Calculated properties

| crystal | space group | system | theory | remark | result | experimental value |
|---|---|---|---|---|---|---|
| tetragonal Cs1 Li1 Na1 S4 Ta1 | I-4 | - | MACE-MPA-0 (machine-learned potential) | - | mean atomic volume 28.8 A^3/atom | - |
| hexagonal Pb1 Zr3 | P6_3/mmc | - | GGA-PBEsol | without LO-TO splitting | highest optical phonon frequency at Γ 192 1/cm | - |
| NaGaS2 | P-3m1 | - | PET-OMat-S (machine-learned potential) | - | formation energy per atom -0.83 eV/atom | - |
| RuPt2Zn | I-4m2 | - | TM | - | mean atomic volume 14.2 A^3/atom | - |
| GaP | P42/mnm | - | rMGGAC | - | theoretical energy band gap 1.93 eV | GaP (zincblende, F-43m): band gap 2.3 eV (300 K) |
| tetragonal Sc3 Zr1 | P4/mmm | - | WC | - | near-Fermi-level density of states (DOS, window half-width ≈ 0.2 eV) 1.629 states/eV per atom; average electron speed at the Fermi level 2.171 10⁵ m/s | - |
| orthorhombic Cd2 Pb1 S2 Te1 | Imm2 | - | HISS | without LO-TO splitting | highest optical phonon frequency at Γ 297 1/cm | - |
| hexagonal Ag2 Ni3 Y1 | P6/mmm | - | MACE-MPA-0 (machine-learned potential) | - | compression modulus 123 GPa | - |
| monoclinic Br1 S2 Sb2 Sc1 Se2 | C2/m | +1% uniaxial strain along [010] | SevenNet-0+D3(BJ) (machine-learned potential) | - | lowest Γ-point phonon frequency excluding acoustic modes (imaginary reported as negative) 38.78 1/cm | - |
| hexagonal Ni3N (trinickel nitride) | P-6m2 | - | r2SCAN meta-GGA | - | mean atomic volume 9.5 A^3/atom | - |
| In4GaP3Sb2 | R3m | +1.6% biaxial strain in the (11-20) plane | SOGGA | - | mean atomic volume 28.0 A^3/atom | - |
| rhombohedral Al1 Cu2 Sr1 | R-3m | - | vdW-DF2 | - | mean atomic volume 22.7 A^3/atom | - |
| rhombohedral Bi1 Li2 O6 Ta1 | R3 | - | MACE-MPA-0 (machine-learned potential) | - | compression modulus 104 GPa | - |
| LaScCu2O2Te2 | P4mm | - | GGA-PBEsol | - | formation energy per atom -1.77 eV/atom | - |
| Cs2SrCaCl6 | Fm-3m | - | r2SCAN meta-GGA | - | theoretical energy band gap 5.94 eV | - |
| triclinic Br1 C2 N1 O1 | P-1 | - | DFT-LDA | - | arithmetic mean of the Voigt and Reuss shear moduli 4.45 GPa; modulus of elasticity (Hill average) 11.69 GPa; ν (Hill average) 0.314 | - |